Calculated properties

amorphous SiO2 with 4.1 OH per nm², carrying the product of O-H* + Mo(PhEt)2 → O-Mo(PhEt)(PhEt·H)*, reaction Mo(PhEt)(PhEt·H)* + H2 → MoH(PhEt)(PhEt·H)* + H* (with that H on an atom that held the fragment), supercell area of 1.45 nm² by ωB97M-V//r2SCAN+rVV10 (remark: not checked against measurements; a lower path may exist; a structure isn't fully relaxed; one patch of a glass that a learned potential made; the precursor's own reaction is doubtful; the saddle covers only part of the step; the slab has a lower form) => E$_a$ from the adsorbed state 1.12 eV, apparent barrier (transition state vs. separated reactants) 1.03 eV
otherwise H-covered Si(001)-2×1, reaction C2H4(g) → C2H4* (addition to dangling bonds; one C atom bonds to each site) at the two atoms of one dimer (bare Si and bare Si), 2.36 nm² cell by rev-vdW-DF2//r2SCAN+rVV10 (remark: r2SCAN+rVV10 missed its lab check on barriers) => activation barrier from the adsorbed state 0.10 eV, apparent activation energy (TS relative to the separated reactants) -0.52 eV, reverse activation barrier E$_a$(rev) 1.65 eV